With optB88-vdW//rev-vdW-DF2, we obtain for Zn(C$_2$H$_5$)$_2$* on Zn-precovered Ru(0001), 15.7 Zn nm⁻² (1.02 nm² cell) (remark: the same calculation in rev-vdW-DF2 missed its lab check on clean surfaces) an energy of adsorption (negative = exothermic) of -0.59 eV. With r2SCAN+rVV10//rev-vdW-DF2, we obtain for RhH(CO)$_4$* on H-precovered Rh(111), 9.9 H nm⁻² (1.01 nm² cell) (remark: the same calculation in rev-vdW-DF2 missed its lab check on clean surfaces; an adsorbed state may be short-lived; it may split as it lands; the slab's lower magnetic state isn't used) an energy of adsorption (negative = exothermic) of -3.98 eV. With r2SCAN+rVV10//rev-vdW-DF2, we obtain for MoCl4 adsorbed on Mo(110) precovered with 10.7 NH per nm² (1.12 nm² cell) (remark: the same calculation in rev-vdW-DF2 missed its lab check on clean surfaces; an adsorbed state may be short-lived) an energy of adsorption (negative = exothermic) of -3.08 eV. With r2SCAN+rVV10//rev-vdW-DF2, we obtain for Al(CH3)3 adsorbed on Al/Ni-terminated NiAl(110) precovered with 3.0 (EtCp) per nm² (1.64 nm² cell) (remark: the same calculation in rev-vdW-DF2 missed its lab check on clean surfaces; it may split as it lands) an energy of adsorption (negative = exothermic) of -0.96 eV. With rev-vdW-DF2//r2SCAN+rVV10, we obtain for WCl$_5$ adsorbed on the chlorine-terminated Si$_{0.5}$Ge$_{0.5}$(100) surface with a (2×1) dimer reconstruction and a single Cl on each dimer atom (coverage 0.82 per nm², intact) (remark: not checked against measurements; one random arrangement of the alloy) an adsorption energy, defined as E(adsorbate/surface) − E(surface) − E(free adsorbate) of -0.35 eV. With rev-vdW-DF2, we obtain for Al(C$_2$H$_5$)$_3$(ads) on (Al,Co)-terminated CoAl(110) with preadsorbed Al (14.3 nm⁻²) (0.91 nm² cell) (remark: this method missed its lab check on clean surfaces; an adsorbed state may be short-lived; it may split as it lands) an energy of adsorption (negative = exothermic) of -1.66 eV and an adsorption energy penalty vs. the clean surface (positive = weaker binding) of 0.04 eV. Calculations on CH$_3$ on CoSi(100) with mixed Co/Si termination and an iPr-amd precoverage of 1.3 per nm² (1.56 nm² cell, iPr-amd: N,N'-diisopropylacetamidinate) with rev-vdW-DF2 (remark: this method missed its lab check on clean surfaces) yield an energy of adsorption (negative = exothermic) of -2.17 eV. With HSE06-D3//r2SCAN+rVV10, we obtain for Hf(NMe2)4 adsorbed on amorphous Si3N4 with 4.3 F and 4.3 NH per nm² (coverage 0.86 per nm², intact) (remark: not checked against measurements; one small patch, and a learned potential made the glass; the surface is metastable, as it has a lower form) an adsorption energy, defined as E(adsorbate/surface) − E(surface) − E(free adsorbate) of -1.50 eV. With r2SCAN+rVV10, we obtain for CoCp(CO)2 adsorbed on bare hexagonal La2O3(0001) (coverage 0.83 per nm², intact) (remark: not checked against measurements) an adsorption energy, defined as E(adsorbate/surface) − E(surface) − E(free adsorbate) of -1.15 eV. Calculations on SiH$_2$Cl$_2$ on AlN(10-10) with each top-layer Al capped by one F and each top-layer N by one H (coverage 1.08 per nm², intact) with ωB97M-V//r2SCAN+rVV10 (remark: not checked against measurements; at best metastable, as a reacted form is lower in r2SCAN+rVV10) yield an adsorption energy, defined as E(adsorbate/surface) − E(surface) − E(free adsorbate) of -0.53 eV. Calculations on Al(CH$_3$)I$_2$ on the Al-terminated (110) surface of D0₂₃ ZrAl$_3$ with RPBE//rev-vdW-DF2 (remark: the same calculation in rev-vdW-DF2 missed its lab check; some starts fell apart, so it may be short-lived) yield an energy of adsorption (negative = exothermic) of -1.02 eV and a formation energy relative to Al(s), CH$_4$(g), HI(g) and H$_2$(g) of -2.26 eV. Calculations on CO adsorbed on Si(111) with monolayer OH termination of the top Si atoms (coverage 0.87 per nm², intact) with r2SCAN+rVV10 (remark: not checked against measurements; an idealized termination) yield an adsorption energy, defined as E(adsorbate/surface) − E(surface) − E(free adsorbate) of -0.23 eV. With RPBE-D3//r2SCAN+rVV10, we obtain for WCl$_5$ on chlorinated m-HfO$_2$(-111) with 2.3 on-top and 6.9 bridge-bonded Cl per nm² (coverage 0.76 per nm², intact) (remark: not checked against measurements) an adsorption energy, defined as E(adsorbate/surface) − E(surface) − E(free adsorbate) of -0.52 eV. With r2SCAN+rVV10, we obtain for WCl$_5$/r-TiO$_2$(110) (clean) (coverage 0.87 per nm², intact) (remark: not checked against measurements; the gap nearly closes, so it's sensitive to the cell and method; depends on the slab's thickness; at best metastable, as a reacted form is lower in r2SCAN+rVV10) an adsorption energy, defined as E(adsorbate/surface) − E(surface) − E(free adsorbate) of -1.31 eV. With r2SCAN+rVV10, we obtain for adsorbed MoOCl$_4$ on a bare monoclinic ZrO$_2$ (-111) surface (coverage 0.75 per nm², intact) (remark: not checked against measurements; partly dissociated, with a bond stretched by over 18%) an adsorption energy, defined as E(adsorbate/surface) − E(surface) − E(free adsorbate) of -3.04 eV. Calculations on NH$_2$ adsorption on fluorinated rutile-phase GeO$_2$(110) (5.6 F_t and 5.6 F_br per nm²) (coverage 0.93 per nm², intact) with RPBE-D3//r2SCAN+rVV10 (remark: not checked against measurements; depends on the slab's thickness) yield an adsorption energy, defined as E(adsorbate/surface) − E(surface) − E(free adsorbate) of -0.22 eV. Calculations on SiCl$_4$* on SiCl-precovered Ni-terminated δ-Ni$_2$Si(100) (cell axes ordered b < a < c, 3.8 SiCl per nm²) (1.05 nm² cell) with r2SCAN+rVV10//rev-vdW-DF2 (remark: the same calculation in rev-vdW-DF2 missed its lab check on clean surfaces) yield an energy of adsorption (negative = exothermic) of -1.06 eV and an adsorption energy penalty vs. the clean surface (positive = weaker binding) of 0.09 eV. Calculations on MoCl$_5$ adsorbed on Ge(100)-(2×1) with one OH and one H per dimer, all OH on the same side of the row (coverage 0.78 per nm², intact) with rev-vdW-DF2//r2SCAN+rVV10 (remark: not checked against measurements; a bond of the surface opens) yield an adsorption energy, defined as E(adsorbate/surface) − E(surface) − E(free adsorbate) of -1.83 eV. Calculations on Ni(dmap)2 adsorbed on Ni/Si-terminated NiSi(010) (axes b < a < c) (dmap: 1-dimethylamino-2-propoxide) with RPBE//rev-vdW-DF2 (remark: the same calculation in rev-vdW-DF2 missed its lab check; some starts fell apart, so it may be short-lived; may include a sideways shift of the top layer, which this method favours) yield an energy of adsorption (negative = exothermic) of -1.58 eV and a ΔE$_f$ (vs. Ni(s), CH$_4$(g), H$_2$O(g), NH$_3$(g), H$_2$(g)) of 11.00 eV. With rev-vdW-DF2, we obtain for CH3NHCCH adsorbed on Al/Cu-terminated θ-CuAl2(101) (remark: this method missed its lab check) an energy of adsorption (negative = exothermic) of -2.65 eV and a ΔE$_f$ (vs. CH$_4$(g), NH$_3$(g), H$_2$(g)) of 3.32 eV. Calculations on ethanethiol (EtSH) on the bare (110) facet of GaSb (coverage 0.63 per nm², intact) with rev-vdW-DF2//r2SCAN+rVV10 (remark: the same calculation in r2SCAN+rVV10 missed its lab check) yield an adsorption energy, defined as E(adsorbate/surface) − E(surface) − E(free adsorbate) of -0.82 eV. Calculations on CO2 adsorbed on hydroxylated wurtzite ZnO(0001), with 5.6 bridging OH per nm² (coverage 0.92 per nm², intact) with rev-vdW-DF2//r2SCAN+rVV10 (remark: not checked against measurements; the slab has an unscreened polarization field; a bond of the surface opens) yield an adsorption energy, defined as E(adsorbate/surface) − E(surface) − E(free adsorbate) of -1.33 eV. With rev-vdW-DF2//r2SCAN+rVV10, we obtain for Si$_2$Cl$_6$ adsorbed on single-layer WSe$_2$ without a substrate (coverage 0.66 per nm², intact) (remark: not checked against measurements) an adsorption energy, defined as E(adsorbate/surface) − E(surface) − E(free adsorbate) of -0.44 eV. With rev-vdW-DF2, we obtain for SiMe3(NHSiMe3) adsorbed on bare Pd(111) (coverage 0.95 per nm², intact) (remark: the same calculation in r2SCAN+rVV10 missed its lab check) an adsorption energy, defined as E(adsorbate/surface) − E(surface) − E(free adsorbate) of -0.97 eV.